Simulation summary

| crystal | symmetry | system | functional | remark | isotropic ⁶⁹Ga hyperfine coupling a [MHz] | axial ⁶⁹Ga hyperfine coupling b (A∥ = a + 2b) [MHz] |
|---|---|---|---|---|---|---|
| wurtzite GaN | P6_3mc, No. 186 | Tc on the Ga site, charge +2, spin 1, about C3v symmetry, nucleus: Ga with 4 N at 1.94 to 1.96 Å, 5.53 Å from the atom with the most spin, mean of 3 alike | HSE06 hybrid DFT | the isotropic part lacks core polarization | 0.90 | 0.14 |